When tetraisopropoxohafnium adsorbed on methyl-terminated amorphous SiO2 with residual OH (2.8 Si-CH3 and 1.4 OH per nm²), a model of SiOCH (surface cell area 1.45 nm², p = 10 Pa) is calculated with transition-state theory on r²SCAN+rVV10 (remark: not checked against measurements; one patch of a glass that a learned potential made; the slab may have a lower form), the base-10 logarithm of the equilibrium fractional coverage of the intact adsorbate at 250 °C, without reactions is -5.5.